At the B3LYP-D4/C-PCM with 12 explicit outer waters level, [Cu(C3H4N2)2(OH)(H2O)2]⁺ in aqueous solution (square pyramidal, doublet, ligand bound by 2 ring N, protonated at ring N ×2; ligand, in any protonation state: imidazole) shows a mean Cu–N_ring bond distance of 1.999 angstrom, an average Cu–O(hydroxide) bond length of 1.959 angstrom, a mean bond length ⟨Cu–O_w⟩ of 2.247 angstrom, a n_HB donated to outer-shell waters of 6 and a n_HB accepted from outer-shell waters of 4. According to B3LYP-D4/C-PCM with 12 explicit outer waters, aqueous [Cu(C6H8N3O2)(H2O)4]⁺ (octahedral, doublet, ligand bound by 1 amine N and 1 ring N, protonated at ring N; ligand, in any protonation state: L-histidinate) has a mean Cu–N_ring bond distance of 1.994 angstrom, an average Cu–N(amine) bond length of 2.042 angstrom, a mean bond length ⟨Cu–O_w⟩ of 2.260 angstrom, a n_HB donated to outer-shell waters of 6 and a n_HB accepted from outer-shell waters of 6.